| Formula | Space group | Case | Functional | Density of states within about 0.4 eV of the Fermi level [states/eV per atom] |
|---|---|---|---|---|
| ordered Hf₀.₂Ti₀.₈S₀.₆Se₁.₄ | P3m1 | phosphorus incorporated on the sulfur sublattice (P_S) (site 3 of 3), 16.7% P | r2SCAN+D3(BJ) | 0.244 |